First-principles data

| compound | symmetry | system | theory | remark | result |
|---|---|---|---|---|---|
| PbTi3 | Cmcm | - | PBEsol+DMFT | - | largest long-lived d-shell local moment in the paramagnetic state 0.306 μ_B; largest instantaneous d-shell magnetic moment 1.706 μ_B; m*/m_band 1.344 |
| O1-nickel dioxide | - | -1.6% uniaxial strain along [1-100] | PBEsol+DMFT | - | largest long-lived d-shell local moment in the paramagnetic state 0.000 μ_B; largest instantaneous d-shell magnetic moment 1.189 μ_B |
| CrWN | P4/nmm | - | PBEsol+DMFT | - | largest long-lived d-shell local moment in the paramagnetic state 0.175 μ_B; largest instantaneous d-shell magnetic moment 1.856 μ_B; m*/m_band 1.189 |
| Bi2CoO6 | P-31m | +2.4% uniaxial strain along [0001], other dimensions held | PBEsol+DMFT | - | largest long-lived d-shell local moment in the paramagnetic state 2.838 μ_B; largest instantaneous d-shell magnetic moment 2.876 μ_B |
| RhBa | P63/mmc | - | PBEsol+DMFT | - | largest long-lived d-shell local moment in the paramagnetic state 0.071 μ_B; largest instantaneous d-shell magnetic moment 1.087 μ_B; m*/m_band 1.130 |
| Al4Fe5Si | P4/mmm | - | PBEsol+DMFT | - | largest long-lived d-shell local moment in the paramagnetic state 0.573 μ_B; largest instantaneous d-shell magnetic moment 1.717 μ_B; m*/m_band 1.601 |
| SnRu2Mn | P4/mmm | - | PBEsol+DMFT | - | largest long-lived d-shell local moment in the paramagnetic state 3.519 μ_B; largest instantaneous d-shell magnetic moment 3.707 μ_B |
| Sc2MnNi2Sn | P-3m1 | on the lattice of Sc2MnRu2Sn | PBEsol+DMFT | - | largest long-lived d-shell local moment in the paramagnetic state 3.452 μ_B; largest instantaneous d-shell magnetic moment 3.604 μ_B |
| B27 titanium monosilicide | - | +1% biaxial strain in the (001) plane, other dimensions held | PBEsol+DMFT | - | largest long-lived d-shell local moment in the paramagnetic state 0.063 μ_B; largest instantaneous d-shell magnetic moment 1.639 μ_B; m*/m_band 1.140 |
| CoFe2 | P-3m1 | - | PBEsol+DMFT | - | largest long-lived d-shell local moment in the paramagnetic state 2.160 μ_B; largest instantaneous d-shell magnetic moment 2.527 μ_B |
| Ag3CrTe4 | P-43m | - | PBEsol+DMFT | - | largest long-lived d-shell local moment in the paramagnetic state 2.167 μ_B; largest instantaneous d-shell magnetic moment 2.866 μ_B |
| PdPt | I41/amd | - | PBEsol+DMFT | - | largest long-lived d-shell local moment in the paramagnetic state 0.087 μ_B; largest instantaneous d-shell magnetic moment 0.779 μ_B; m*/m_band 1.063 |
| Fe3PdO | Pm-3m | - | PBEsol+DMFT | - | largest long-lived d-shell local moment in the paramagnetic state 2.457 μ_B; largest instantaneous d-shell magnetic moment 2.724 μ_B |
| TaCrSrBaO6 | F-43m | - | PBEsol+DMFT | not the ground state | largest long-lived d-shell local moment in the paramagnetic state 2.901 μ_B; largest instantaneous d-shell magnetic moment 3.049 μ_B |
| Ti2CuAl3 | R-3m | - | PBEsol+DMFT | - | largest long-lived d-shell local moment in the paramagnetic state 0.381 μ_B; largest instantaneous d-shell magnetic moment 1.685 μ_B; m*/m_band 1.294 |
| WZrCrN3 | P3m1 | - | PBEsol+DMFT | - | largest long-lived d-shell local moment in the paramagnetic state 0.902 μ_B; largest instantaneous d-shell magnetic moment 2.118 μ_B; m*/m_band 1.806 |
| Nb2SrBaO6 | Fm-3m | at 10 GPa | PBEsol+DMFT | - | largest long-lived d-shell local moment in the paramagnetic state 0.159 μ_B; largest instantaneous d-shell magnetic moment 1.484 μ_B; m*/m_band 1.200 |
| CuCs3F6 | P-1 | - | PBEsol+DMFT | - | largest long-lived d-shell local moment in the paramagnetic state 1.802 μ_B; largest instantaneous d-shell magnetic moment 1.849 μ_B |
| InNiAu2 | I-4m2 | - | PBEsol+DMFT | - | largest long-lived d-shell local moment in the paramagnetic state 0.152 μ_B; largest instantaneous d-shell magnetic moment 0.978 μ_B; m*/m_band 1.550 |
| L10 CoPt | P4/mmm | +2% uniaxial strain along [001], other dimensions held | PBEsol+DMFT | - | largest long-lived d-shell local moment in the paramagnetic state 1.511 μ_B; largest instantaneous d-shell magnetic moment 1.889 μ_B; m*/m_band 3.696 |
| dicobalt boride | I4/mcm | at 8 GPa | PBEsol+DMFT | - | largest long-lived d-shell local moment in the paramagnetic state 0.430 μ_B; largest instantaneous d-shell magnetic moment 1.481 μ_B; m*/m_band 1.733 |
| In2TiZrSc2 | P-3m1 | - | PBEsol+DMFT | - | largest long-lived d-shell local moment in the paramagnetic state 1.494 μ_B; largest instantaneous d-shell magnetic moment 2.064 μ_B |
| 2H-molybdenum ditelluride | - | - | PBEsol+DMFT | - | largest long-lived d-shell local moment in the paramagnetic state 0.000 μ_B; largest instantaneous d-shell magnetic moment 1.785 μ_B |
| RhLaH6 | R-3m | - | PBEsol+DMFT | - | largest long-lived d-shell local moment in the paramagnetic state 0.000 μ_B; largest instantaneous d-shell magnetic moment 1.129 μ_B |
| Al2TlMn | I4/mmm | - | PBEsol+DMFT | not the ground state | largest long-lived d-shell local moment in the paramagnetic state 3.099 μ_B; largest instantaneous d-shell magnetic moment 3.343 μ_B |
| TaRuN | P4/nmm | - | PBEsol+DMFT | - | largest long-lived d-shell local moment in the paramagnetic state 0.187 μ_B; largest instantaneous d-shell magnetic moment 1.504 μ_B; m*/m_band 1.224 |
| LaPd2Ga | R-3m | - | PBEsol+DMFT | - | largest long-lived d-shell local moment in the paramagnetic state 0.017 μ_B; largest instantaneous d-shell magnetic moment 0.727 μ_B; m*/m_band 1.009 |
| D022-GaMn3 | - | +2% uniaxial strain along [001], other dimensions held | PBEsol+DMFT | - | largest long-lived d-shell local moment in the paramagnetic state 3.037 μ_B; largest instantaneous d-shell magnetic moment 3.340 μ_B |
| ZnRhIrSi | F-43m | - | PBEsol+DMFT | - | largest long-lived d-shell local moment in the paramagnetic state 0.071 μ_B; largest instantaneous d-shell magnetic moment 1.117 μ_B; m*/m_band 1.060 |
| Zn2NiCo | P4/mmm | - | PBEsol+DMFT | - | largest long-lived d-shell local moment in the paramagnetic state 0.797 μ_B; largest instantaneous d-shell magnetic moment 1.492 μ_B; m*/m_band 2.408 |
| melonite (nickel ditelluride) | - | - | PBEsol+DMFT | - | largest long-lived d-shell local moment in the paramagnetic state 0.069 μ_B; largest instantaneous d-shell magnetic moment 1.008 μ_B; m*/m_band 1.133 |
| Fe2Sr2OS2Br2 | I4/mmm | - | PBEsol+DMFT | - | largest long-lived d-shell local moment in the paramagnetic state 3.846 μ_B; largest instantaneous d-shell magnetic moment 3.868 μ_B |